Computed values

## non-crystalline InGaZnO4, Zn atom (bonded to 4 O; 2.58 Å from the defect) at an O vacancy holding two H (charge +2; as one H on metal and a hydroxyl; the missing O was bonded to 1 Ga and 3 Zn; nearest metals Zn at 1.8 Å, Zn at 1.9 Å, Zn at 2.7 Å, Ga at 3.1 Å and In at 3.4 Å)
DFT-r2SCAN results
remark: such values missed their lab check; a learned potential made the glass
zinc-67 quadrupolar coupling C_Q: 36.0 MHz
EFG tensor asymmetry: 0.44